Calculated properties

In experiments on CdS (hexagonal, P63mc), the bulk modulus is 59 GPa (293 K, polycrystal average from single-crystal data). With r2SCAN, we obtain for zinc blende CdS [F-43m, No. 216] a bulk modulus B of 60 GPa.

Calculations on IrCo4Ni [P3m1] with MACE-MPA-0 (machine-learned potential) yield a bulk modulus B of 224 GPa.